Computed values

gaseous InMe3(SMe2) (name: (dimethyl sulfide)trimethylindium) was studied in binary-encounter-Bethe (BEB) theory on Hartree-Fock orbitals with an ωB97M-V threshold (remark: this method missed its lab check), where its maximum total ionisation cross section by electron impact equals 22.9 Å². Within r2SCAN, a Ga atom (bonded to 4 O; 3.28 Å from the defect) at interstitial H (charge -1; as H on metal; nearest metals Ga at 1.6 Å, Zn at 1.8 Å, Ga at 2.8 Å, Ga at 2.9 Å and Ga at 3.0 Å) in amorphous In-Ga-Zn oxide (In:Ga:Zn = 1:4:1) (remark: such values missed their lab check; a learned potential made the glass; usually not the lowest form at this charge) is found to have a gallium-71 quadrupolar coupling C_Q of 18.6 MHz and an asymmetry parameter η of the electric field gradient tensor of 0.43. Calcium incorporated on the zirconium sublattice in HZO [P-1, no. 2] (ordered alloy) was studied in r2SCAN with HSE06 band edges + a polaron self-interaction correction (remark: a charge may not be stable), where its zero-phonon line for electron capture in charge state -1 equals 4.20 eV, its relaxation energy for electron capture in charge state -1 equals 1.14 eV, its ⟨ħω⟩ (e⁻ capture, initial q = -1) equals 50 meV, its lower bound on the Huang–Rhys factor S for electron capture in charge state -1 equals 22.7, its classical barrier for nonradiative electron capture in the -1 charge state equals 2.04 eV and its PL FWHM (300 K, electron capture, initial charge -1) equals 0.65 eV. An O atom (bonded to 1 H at 0.97 Å, 1 Ga at 1.85 Å and 1 Zn at 1.94 Å; bonded to the added H; 1.5 Å into the amorphous InGaZnO4 from the interface) at Sn on Ga's site with added H (charge +2; 2.0 Å into the amorphous InGaZnO4 from the interface) in a stack of a-Al<sub>2</sub>O<sub>3</sub>/a-InGaZnO<sub>4</sub> stack was studied in r2SCAN ΔSCF on HSE06 geometries (remark: atoms' shifts narrowly missed their lab check; one small model of the interface; includes a wider rearrangement of the stack), where its O 1s core-level shift (CLS) referenced to the same atom in the defect-free cell equals 2.56 eV. Within r2SCAN on HSE06 geometries, Mg on Ga's site next to interstitial H in zinc-blende GaAs [F-43m] (charge -1, spin 1/2, about Cs symmetry, nucleus: H with 1 As at 1.71 Å and 1 Mg at 2.08 Å, part of the defect and with the most spin) (remark: this charge is never the stable one; not fully relaxed) is found to have a ¹H isotropic hyperfine coupling constant of 444 MHz, a ¹H anisotropic hyperfine constant b (A∥ = a + 2b) of -0.93 MHz and a spin-up minus spin-down electron count in the atom's Voronoi cell of 0.229 electrons. Within optB88-vdW//rev-vdW-DF2, the reaction Ru(tmm)(CO)3* + O* → Ru(CH2C(CH)CH2)(CO)3* + OH* on Ru(10-15) precovered with 8.9 O per nm² (1.69 nm² cell, tmm: trimethylenemethane) (remark: the same calculation in rev-vdW-DF2 missed its lab check on clean surfaces' barriers; the layer rearranges into a higher form than its reference, and a lower one may exist; an adsorbed state may be short-lived; the layer rearranges into a lower form than its reference; the layer has a lower arrangement that the search missed; the barrier may be far too high, as the path may not begin at the reactant's lowest pose; the search may have missed a lower arrangement of the layer) is found to have an activation energy E<sub>a</sub> (reference: reactants adsorbed separately) of 1.71 eV. Within HSE06 on r2SCAN geometries, substitutional N on the C site at the 90° Shockley partial dislocation in carbon [Fd-3m, no. 227] (Burgers vector 1/6⟨112⟩, line along ⟨110⟩, glide plane (111), core structure: glide set, with the double-period reconstruction, one defect per 10.1 Å of line) (remark: the same calculation in r2SCAN missed its lab check in Si) is found to have a defect–dislocation binding energy at E<sub>F</sub> = E<sub>V</sub> + 0.01 eV, positive for attraction of 0.43 eV and a defect–dislocation binding energy at E<sub>F</sub> = E<sub>V</sub> + 4.81 eV, positive for attraction of 3.19 eV. Within r2SCAN+rVV10, the band of the Ga-O stretch of OH bonded to Ga (one mode per cell) at the reacting site after the step O-MoO2Cl* + H2O → O-MoO2(OH)* + HCl (earlier: MoO2Cl2 binds at O-H and loses Cl as HCl) on amorphous InGaZnO4 with 6.9 OH per nm² (1.2 nm² cell) (remark: such values missed their lab check in r2SCAN+rVV10; one small patch, and a learned potential made the glass; the product may have lower forms) is found to have a harmonic vibrational wavenumber ν̃ of 542 cm⁻¹ and a harmonic wavenumber ν̃ of the deuterated analogue (D instead of H) of 520 cm⁻¹.